DFT results

a-SiO₂ (4.1 OH/nm²), band of the antisymmetric Si-O stretch of O bonded to C and Si (mixed with the skeletal bend at Si bonded to C and three O; O-C stretch of CH3 bonded to O; one mode per cell) at the reacting site after the step O-H* + Si(nPr)(OMe)3 → O-Si(nPr)(OMe)2* + MeOH, 1.5 nm² per periodic cell
functional: rev-vdW-DF2
remark: not checked against measurements; one small patch, and a learned potential made the glass; the product may have lower forms
infrared intensity per cell for polarization perpendicular to the surface: 0.0 km/mol

β-Si3N4(0001) with 6.0 NH2 and 6.0 NH per nm², band of the Si-N stretch of NH2 bonded to Si (3 modes per cell) at the reacting site before the step N-H* + RuCp2 → N-Ru(C5H5)* + CpH, 1.5 nm² cell
functional: r2SCAN+rVV10
remark: not checked against measurements
infrared intensity per cell for polarization perpendicular to the surface: 71 km/mol